compound, space group, case, method, remark, result
MoV₂TaO₆, No. 146, -0.8% biaxial strain in the (0001) plane, LDA, "doubtful: the cells may differ in a second way, such as a distortion that only some of them made, so their differences needn't come from the stated change", magnetization M 0.31 Bohr magnetons per atom
NiPdScCd, No. 216, -, r2SCAN, -, DOS within ~0.2 eV of E_F 0.625 states/eV per atom; mean Fermi velocity ⟨v_F⟩ 5.539 10⁵ m/s; arithmetic mean of the Voigt and Reuss shear moduli 25.91 GPa; polycrystalline Young's modulus (Hill) 72.73 GPa; c11 134.1 GPa; c12 121.1 GPa
B1 InN, -, at 1 GPa, vdW-DF-C09, -, DOS within ~0.2 eV of E_F 0.051 states/eV per atom; arithmetic mean of the Voigt and Reuss shear moduli 107.7 GPa; polycrystalline Young's modulus (Hill) 267.6 GPa; c11 294.2 GPa; c12 112.7 GPa; c44 120.8 GPa
Nb₅S₂, No. 139, -, rVV10, -, formation energy per atom -0.60 eV/atom